DFT results

AlB5N3P3 in Cm
functional: GGA-PBEsol
density of states within about 0.4 eV of the Fermi level: 0.137 states/eV per atom

PbAu2SiS4 in I222
functional: HSE06
calculated band gap: 2.34 eV

Ba2ZrO2Se2 in I4/mmm, with the lattice vectors of Sr2ZrO2Se2
functional: HSE06
elastic constant C33: 140.3 GPa
elastic constant C44: 26.94 GPa
Poisson's ratio (Hill average): 0.284
longitudinal speed of sound in a polycrystal: 5.185 km/s
transverse speed of sound in a polycrystal: 2.849 km/s
elastic Debye temperature: 345.4 K

La3Au3Sb4 in I-43d
functional: r²SCAN
volume: 26.6 Å³ per atom

Sc3VRu4 in R-3m
functional: OFR2
remark: doubtful: it includes the strain energy of another functional's geometry
formation energy: -0.50 eV per atom

Pt5AgSi in P4/mmm
functional: optB88-vdW
density of states within about 0.2 eV of the Fermi level: 0.747 states/eV per atom
shear modulus (Hill average): 52.25 GPa
Young's modulus (Hill average): 143.7 GPa
elastic constant C11: 245.1 GPa
elastic constant C12: 195.1 GPa
elastic constant C13: 152.6 GPa

IrPtAg3Al5 in P4mm
functional: GGA-PBEsol
volume: 15.3 Å³ per atom

RuPt3Ni4Ge4 in P3m1
functional: r²SCAN
remark: doubtful: it relaxed to a cell whose proportions differ from the given one's by over 8%
formation energy: -0.20 eV per atom